Computed values

crystal & space group & system & theory & result \\
\hline
GaAlSb2 & P-4m2 & Ir on Ga's site, an ordered alloy & r2SCAN+rVV10 & net atomic charge of Ir from Bader analysis, defect charge state +1 -0.66 e \\
MgZnO2 & Pmc21 & Ir on Zn's site, an ordered alloy & DFT (r2SCAN) & net atomic charge of Ir from Bader analysis, defect charge state +3 1.89 e; net atomic charge of Ir from Bader analysis, defect charge state +2 1.59 e; net atomic charge of Ir from Bader analysis, defect charge state +1 1.25 e; net atomic charge of Ir from Bader analysis, defect charge state 0 0.80 e \\